Computed values

| Formula | System | Theory | Remark | Result |
|---|---|---|---|---|
| dissociation of adsorbed CHCHCHCHCC into adsorbed CCHCHCHCC and H on Mo(111) | - | harmonic transition-state theory on rev-vdW-DF2 | this method missed its lab check on barriers | log₁₀ of the forward rate constant kf (s⁻¹) at 200 °C 12.5; log₁₀ of the forward rate constant kf (s⁻¹) at 300 °C 12.5; log₁₀ of the forward rate constant kf (s⁻¹) at 400 °C 12.6; common logarithm of the rate constant of the back reaction in s⁻¹ per site, at 300 °C and unit coverages 6.4 |
| CHC(O)CCO* dissociation into CHC(C)O* and CO* on Ir(211) | - | harmonic transition-state theory on RPBE//rev-vdW-DF2 | - | log₁₀ of the forward rate constant kf (s⁻¹) at 200 °C 9.0; log₁₀ of the forward rate constant kf (s⁻¹) at 300 °C 9.8; log₁₀ of the forward rate constant kf (s⁻¹) at 400 °C 10.3; common logarithm of the rate constant of the back reaction in s⁻¹ per site, at 300 °C and unit coverages -8.8 |
| HI* + * → H* + I* on Si-terminated tetragonal MoSi2(112), with * a surface site | - | harmonic transition-state theory on r2SCAN+rVV10//rev-vdW-DF2 | the same calculation in rev-vdW-DF2 missed its lab check on barriers | log₁₀ of the forward rate constant kf (s⁻¹) at 200 °C 11.8; log₁₀ of the forward rate constant kf (s⁻¹) at 300 °C 11.8; log₁₀ of the forward rate constant kf (s⁻¹) at 400 °C 11.8; common logarithm of the rate constant of the back reaction in s⁻¹ per site, at 300 °C and unit coverages -4.5; common logarithm of the reaction probability per molecule striking the surface from the gas at 300 °C -0.3 |
| the reaction Ru(C2H5)Cp(CO)2* → Ru(C2H4)Cp(CO)2* + H* on Ru(0001) precovered with 1.3 (Cp) per nm² | 1.59 nm² cell | harmonic transition-state theory on r2SCAN+rVV10//rev-vdW-DF2 | the same calculation in rev-vdW-DF2 missed its lab check on clean surfaces' barriers; may be too fast, as any rise to the separated fragments isn't counted | log₁₀ of the forward rate constant kf (s⁻¹) at 200 °C 6.0; log₁₀ of the forward rate constant kf (s⁻¹) at 300 °C 7.1; log₁₀ of the forward rate constant kf (s⁻¹) at 400 °C 7.9; log10 of the reactive sticking probability at 300 °C, assuming no blocking by the layer 0.0 |
| dissociation of adsorbed OSiO into adsorbed SiO and O on Rh(211) | - | harmonic transition-state theory on optB88-vdW//rev-vdW-DF2 | the same calculation in rev-vdW-DF2 missed its lab check on barriers | log₁₀ of the forward rate constant kf (s⁻¹) at 200 °C -2.0; log₁₀ of the forward rate constant kf (s⁻¹) at 300 °C 0.7; log₁₀ of the forward rate constant kf (s⁻¹) at 400 °C 2.6; common logarithm of the rate constant of the back reaction in s⁻¹ per site, at 300 °C and unit coverages 3.0 |
| the reaction AlH(CH3)2* → Al(CH3)2* + H* on Al-terminated θ-CuAl2(001) precovered with 15.7 Al per nm² | 1.46 nm² cell | harmonic transition-state theory on r2SCAN+rVV10//rev-vdW-DF2 | the same calculation in rev-vdW-DF2 missed its lab check on clean surfaces' barriers; the surface itself rearranges | log₁₀ of the forward rate constant kf (s⁻¹) at 200 °C 9.4; log₁₀ of the forward rate constant kf (s⁻¹) at 300 °C 10.1; log₁₀ of the forward rate constant kf (s⁻¹) at 400 °C 10.5; common logarithm of the rate constant of the back reaction in s⁻¹ per site, at 300 °C and unit coverages 11.2; common logarithm of the reaction probability per molecule striking the surface from the gas at 300 °C 0.0 |
| the reaction SiCl3OCH3* → CH3O* + SiCl3* on Si-terminated NbSi2(10-12) | - | harmonic transition-state theory on r2SCAN+rVV10//rev-vdW-DF2 | the same calculation in rev-vdW-DF2 missed its lab check on barriers; DFT didn't follow the whole path | log₁₀ of the forward rate constant kf (s⁻¹) at 200 °C 6.2; log₁₀ of the forward rate constant kf (s⁻¹) at 300 °C 7.1; log₁₀ of the forward rate constant kf (s⁻¹) at 400 °C 7.7; common logarithm of the rate constant of the back reaction in s⁻¹ per site, at 300 °C and unit coverages 0.4; common logarithm of the reaction probability per molecule striking the surface from the gas at 300 °C -5.8 |
| TiI_ad → Ti_ad + I_ad on TiN (100) (N/Ti termination) | - | harmonic transition-state theory on r2SCAN+rVV10//rev-vdW-DF2 | the same calculation in rev-vdW-DF2 missed its lab check on barriers | log₁₀ of the forward rate constant kf (s⁻¹) at 200 °C 0.0; log₁₀ of the forward rate constant kf (s⁻¹) at 300 °C 2.1; log₁₀ of the forward rate constant kf (s⁻¹) at 400 °C 3.5; common logarithm of the rate constant of the back reaction in s⁻¹ per site, at 300 °C and unit coverages 12.7 |
| COOH* dissociation into CO* and OH* on Pt(111) | - | harmonic transition-state theory on rev-vdW-DF2 | this method missed its lab check on barriers | log₁₀ of the forward rate constant kf (s⁻¹) at 200 °C 7.6; log₁₀ of the forward rate constant kf (s⁻¹) at 300 °C 8.6; log₁₀ of the forward rate constant kf (s⁻¹) at 400 °C 9.3; common logarithm of the rate constant of the back reaction in s⁻¹ per site, at 300 °C and unit coverages 9.0 |
| the reaction TiCpCl3* + Si* → TiCpCl2* + SiCl* on Si-terminated C54-TiSi2(111) | - | harmonic transition-state theory on optB88-vdW//rev-vdW-DF2 | the same calculation in rev-vdW-DF2 missed its lab check on barriers; the surface itself rearranges; the barrier may be too low, as DFT didn't follow the whole path; DFT didn't follow the whole path; the saddle is mainly another motion than the bond's breaking | 200 °C forward rate constant per site at unit coverages, log10(k/s⁻¹) 4.5; 300 °C forward rate constant per site at unit coverages, log10(k/s⁻¹) 5.7; 400 °C forward rate constant per site at unit coverages, log10(k/s⁻¹) 6.5; common logarithm of the rate constant of the back reaction in s⁻¹ per site, at 300 °C and unit coverages 4.4 |
| surface reaction SiH4_ads + Cl_ads → SiH3_ads + HCl_ads on Si-terminated NiSi2(111) | - | harmonic transition-state theory on r2SCAN+rVV10//rev-vdW-DF2 | the same calculation in rev-vdW-DF2 missed its lab check on barriers; only an estimate, as no saddle converged | 200 °C forward rate constant per site at unit coverages, log10(k/s⁻¹) -1.7; 300 °C forward rate constant per site at unit coverages, log10(k/s⁻¹) 0.6; 400 °C forward rate constant per site at unit coverages, log10(k/s⁻¹) 2.1; common logarithm of the rate constant of the back reaction in s⁻¹ per site, at 300 °C and unit coverages 5.9 |
| the reaction SiH* → H* + Si* on Si-terminated tetragonal WSi2(112) | - | harmonic transition-state theory on optB88-vdW//rev-vdW-DF2 | the same calculation in rev-vdW-DF2 missed its lab check on barriers | log₁₀ of the forward rate constant kf (s⁻¹) at 200 °C 9.7; log₁₀ of the forward rate constant kf (s⁻¹) at 300 °C 10.3; log₁₀ of the forward rate constant kf (s⁻¹) at 400 °C 10.7; common logarithm of the rate constant of the back reaction in s⁻¹ per site, at 300 °C and unit coverages 6.8 |
| Al(CH3CH(CH2)CH3)F* → AlF* + CH3CH(CH2)CH3* on the Al-terminated Al3Ti(110) surface | - | harmonic transition-state theory on r2SCAN+rVV10//rev-vdW-DF2 | the same calculation in rev-vdW-DF2 missed its lab check on barriers | log₁₀ of the forward rate constant kf (s⁻¹) at 200 °C 6.2; log₁₀ of the forward rate constant kf (s⁻¹) at 300 °C 7.6; log₁₀ of the forward rate constant kf (s⁻¹) at 400 °C 8.6; common logarithm of the rate constant of the back reaction in s⁻¹ per site, at 300 °C and unit coverages 13.1 |
| Ta(NH)Br3(ads) → Ta(NH)Br2(ads) + Br(ads) on ε-TaN(10-11) (N termination) | - | harmonic transition-state theory on rev-vdW-DF2 | this method missed its lab check on barriers | log₁₀ of the forward rate constant kf (s⁻¹) at 200 °C 11.5; log₁₀ of the forward rate constant kf (s⁻¹) at 300 °C 11.7; log₁₀ of the forward rate constant kf (s⁻¹) at 400 °C 11.8; common logarithm of the rate constant of the back reaction in s⁻¹ per site, at 300 °C and unit coverages 2.2 |
| reaction Mo(Cp)* → Mo* + (Cp)* on Si-terminated Mo3Si(110) | - | harmonic transition-state theory on RPBE//rev-vdW-DF2 | - | log₁₀ of the forward rate constant kf (s⁻¹) at 200 °C -15.7; log₁₀ of the forward rate constant kf (s⁻¹) at 300 °C -10.6; log₁₀ of the forward rate constant kf (s⁻¹) at 400 °C -7.1; common logarithm of the rate constant of the back reaction in s⁻¹ per site, at 300 °C and unit coverages 8.6 |
| surface reaction SiI3OCH(CH2N(CH3)2)(CH3)(ads) → dmap(ads) + SiI3(ads) on Ni/Si-terminated NiSi(111) | dmap: 1-dimethylamino-2-propoxide | harmonic transition-state theory on r2SCAN+rVV10//rev-vdW-DF2 | the same calculation in rev-vdW-DF2 missed its lab check on barriers; a lower path, on which other bonds change too, may exist; it probably has a faster way to split; only an estimate, as no saddle converged | log₁₀ of the forward rate constant kf (s⁻¹) at 200 °C -0.2; log₁₀ of the forward rate constant kf (s⁻¹) at 300 °C 2.0; log₁₀ of the forward rate constant kf (s⁻¹) at 400 °C 3.5; common logarithm of the rate constant of the back reaction in s⁻¹ per site, at 300 °C and unit coverages -9.4; common logarithm of the reaction probability per molecule striking the surface from the gas at 300 °C -1.3 |
| CHCCHCCH(ads) → CHCCHCC(ads) + H(ads) on IrAl(110) with mixed Al/Ir termination | - | harmonic transition-state theory on rev-vdW-DF2 | this method missed its lab check on barriers; a much lower path may exist | log₁₀ of the forward rate constant kf (s⁻¹) at 200 °C 1.5; log₁₀ of the forward rate constant kf (s⁻¹) at 300 °C 3.6; log₁₀ of the forward rate constant kf (s⁻¹) at 400 °C 5.2; common logarithm of the rate constant of the back reaction in s⁻¹ per site, at 300 °C and unit coverages 2.9 |
| dissociation of adsorbed H2 into 2 H adatoms on the Al-terminated Al3Ta(110) surface | - | harmonic transition-state theory on rev-vdW-DF2 | this method missed its lab check on barriers | log₁₀ of the forward rate constant kf (s⁻¹) at 200 °C 0.3; log₁₀ of the forward rate constant kf (s⁻¹) at 300 °C 1.9; log₁₀ of the forward rate constant kf (s⁻¹) at 400 °C 3.0; common logarithm of the rate constant of the back reaction in s⁻¹ per site, at 300 °C and unit coverages 6.3; common logarithm of the reaction probability per molecule striking the surface from the gas at 300 °C -9.6 |
| the reaction CH* → C* + H* on Al/Sc-terminated Al3Sc(111) precovered with 13.8 Al per nm² | 1.16 nm² cell | harmonic transition-state theory on rev-vdW-DF2 | this method missed its lab check on clean surfaces' barriers | log₁₀ of the forward rate constant kf (s⁻¹) at 200 °C -1.4; log₁₀ of the forward rate constant kf (s⁻¹) at 300 °C 1.2; log₁₀ of the forward rate constant kf (s⁻¹) at 400 °C 3.0; common logarithm of the rate constant of the back reaction in s⁻¹ per site, at 300 °C and unit coverages 6.4 |
| the reaction (CH3)3CNH2* + O* → CH3C(CH2)(CH3)NH2* + OH* on W(110) | - | harmonic transition-state theory on rev-vdW-DF2 | this method missed its lab check on barriers | 200 °C forward rate constant per site at unit coverages, log10(k/s⁻¹) -2.0; 300 °C forward rate constant per site at unit coverages, log10(k/s⁻¹) 0.5; 400 °C forward rate constant per site at unit coverages, log10(k/s⁻¹) 2.2; common logarithm of the rate constant of the back reaction in s⁻¹ per site, at 300 °C and unit coverages 6.6 |
| the reaction AlCl4* → AlCl3* + Cl* on Al/Ni-terminated NiAl(110) | - | harmonic transition-state theory on optB88-vdW//rev-vdW-DF2 | the same calculation in rev-vdW-DF2 missed its lab check on barriers | log₁₀ of the forward rate constant kf (s⁻¹) at 200 °C 3.4; log₁₀ of the forward rate constant kf (s⁻¹) at 300 °C 5.0; log₁₀ of the forward rate constant kf (s⁻¹) at 400 °C 6.1; common logarithm of the rate constant of the back reaction in s⁻¹ per site, at 300 °C and unit coverages 2.3 |
| C2H2* → CHC* + H* on Si-terminated TiSi(210) (b < c < a) | - | harmonic transition-state theory on rev-vdW-DF2 | this method missed its lab check on barriers | log₁₀ of the forward rate constant kf (s⁻¹) at 200 °C 0.5; log₁₀ of the forward rate constant kf (s⁻¹) at 300 °C 2.8; log₁₀ of the forward rate constant kf (s⁻¹) at 400 °C 4.4; common logarithm of the rate constant of the back reaction in s⁻¹ per site, at 300 °C and unit coverages 7.0; common logarithm of the reaction probability per molecule striking the surface from the gas at 300 °C 0.0 |
| NH2 + O → NH + OH reaction with all species adsorbed on Co(0001) | - | harmonic transition-state theory on rev-vdW-DF2 | this method missed its lab check on barriers | 200 °C forward rate constant per site at unit coverages, log10(k/s⁻¹) 5.6; 300 °C forward rate constant per site at unit coverages, log10(k/s⁻¹) 6.8; 400 °C forward rate constant per site at unit coverages, log10(k/s⁻¹) 7.7; common logarithm of the rate constant of the back reaction in s⁻¹ per site, at 300 °C and unit coverages 5.3 |
| dissociation step Mo(NH)(CO)3(ad) → Mo(NH)(CO)2(ad) + CO(ad) on β-Mo2N(001) with mixed Mo/N termination | - | harmonic transition-state theory on optB88-vdW//rev-vdW-DF2 | the same calculation in rev-vdW-DF2 missed its lab check on barriers; only an estimate, as no saddle converged | log₁₀ of the forward rate constant kf (s⁻¹) at 200 °C 9.1; log₁₀ of the forward rate constant kf (s⁻¹) at 300 °C 9.8; log₁₀ of the forward rate constant kf (s⁻¹) at 400 °C 10.2; common logarithm of the rate constant of the back reaction in s⁻¹ per site, at 300 °C and unit coverages 8.9 |
| splitting of chemisorbed SiClCH3 into adsorbed SiCH3 and a chlorine adatom on Si-terminated CoSi2(111) | - | harmonic transition-state theory on optB88-vdW//rev-vdW-DF2 | the same calculation in rev-vdW-DF2 missed its lab check on barriers | log₁₀ of the forward rate constant kf (s⁻¹) at 200 °C 4.9; log₁₀ of the forward rate constant kf (s⁻¹) at 300 °C 6.3; log₁₀ of the forward rate constant kf (s⁻¹) at 400 °C 7.2; common logarithm of the rate constant of the back reaction in s⁻¹ per site, at 300 °C and unit coverages 7.8 |
| the reaction SiH2CH3* → SiHCH3* + H* on Si-terminated IrSi(011) (axes b < a < c) | - | harmonic transition-state theory on optB88-vdW//rev-vdW-DF2 | the same calculation in rev-vdW-DF2 missed its lab check on barriers; no saddle was found on the path | log₁₀ of the forward rate constant kf (s⁻¹) at 200 °C 10.7; log₁₀ of the forward rate constant kf (s⁻¹) at 300 °C 11.2; log₁₀ of the forward rate constant kf (s⁻¹) at 400 °C 11.6; common logarithm of the rate constant of the back reaction in s⁻¹ per site, at 300 °C and unit coverages 9.0 |
| dissociation of adsorbed CH3C(CH2)O into adsorbed CH3C(CH)O and H on Cu(111) | - | harmonic transition-state theory on r2SCAN+rVV10//rev-vdW-DF2 | the same calculation in rev-vdW-DF2 missed its lab check on barriers | log₁₀ of the forward rate constant kf (s⁻¹) at 200 °C 2.9; log₁₀ of the forward rate constant kf (s⁻¹) at 300 °C 4.7; log₁₀ of the forward rate constant kf (s⁻¹) at 400 °C 5.9; common logarithm of the rate constant of the back reaction in s⁻¹ per site, at 300 °C and unit coverages 6.4 |